Calculated properties

With r2SCAN + spin-orbit coupling, we obtain for mobile holes (h⁺) in Al₄CO₄ in Cmc2₁ (remark: The holes are so heavy that they may hop rather than move in bands, which the calculation assumes) a 300 K Seebeck coefficient when doped to 1e+18 carriers per cubic centimeter of 816 μV/K, a 300 K Seebeck coefficient when doped to 1e+19 carriers per cubic centimeter of 618 μV/K, a 300 K Seebeck coefficient when doped to 1e+20 carriers per cubic centimeter of 419 μV/K and a 300 K Seebeck coefficient when doped to 1e+21 carriers per cubic centimeter of 220 μV/K. Calculations on Ba5Re3O15Br in P63cm with r²SCAN yield a static dielectric constant κ of 11.1. Calculations on Sc3MoO6 in R-3 with r2SCAN+U yield a F_vib(50 K) of 69 meV atom⁻¹, a F_vib(100 K) of 68 meV atom⁻¹, a F_vib(200 K) of 61 meV atom⁻¹, a F_vib(298 K) of 48 meV atom⁻¹, a F_vib(600 K) of -29 meV atom⁻¹ and a F_vib(1000 K) of -187 meV atom⁻¹. With r²SCAN, we obtain for calcium bismuth zirconium oxide (CaBi₂ZrO₆) in R3 (remark: signs depend on the cell's orientation) an ionic contribution to the Pockels coefficient r33 of -11.8 pm/V, an ionic contribution to the Pockels coefficient r13 of -10.5 pm/V, an ionic contribution to the Pockels coefficient r51 of -8.49 pm/V, an ionic contribution to the Pockels coefficient r22 of -6.17 pm/V, an ionic contribution to the Pockels coefficient r41 of -4.13 pm/V and an ionic contribution to the Pockels coefficient r11 of -3.30 pm/V. Calculations on barium hafnium sulfide (BaHfS₃) in Pnma with r²SCAN yield a root mean square displacement (RMSD) of S along the crystallographic a axis at 298 K of 0.108 angstrom, a S rms displacement from equilibrium along b, ⟨u_b²⟩^(1/2), at 298 K of 0.105 angstrom and a S c-axis RMS displacement at 298 K of 0.105 angstrom. With HSE06 + spin-orbit coupling, we obtain for n-type conduction in strontium copper tantalum sulfide (SrCuTaS₄) in P2₁/m a 300 K Seebeck coefficient when doped to 1e+18 carriers per cubic centimeter of -644 μV/K, a 300 K Seebeck coefficient when doped to 1e+19 carriers per cubic centimeter of -447 μV/K, a 300 K Seebeck coefficient when doped to 1e+20 carriers per cubic centimeter of -258 μV/K and a 300 K Seebeck coefficient when doped to 1e+21 carriers per cubic centimeter of -106 μV/K. Calculations on terbium silver telluride (TbAgTe₂) in P4̄2₁m with r2SCAN and r2SCAN+rVV10 yield a max. polar LO freq. of 172 cm-1. Calculations on defect chalcopyrite CdAl₂Te₄ in I4̄ (T = 300 K) with r2SCAN+rVV10 yield a median phonon MFP for thermal transport of 82 nm, a κ-weighted median phonon speed of 1.7 km/s and a median lifetime of heat-carrying phonons of 41 ps.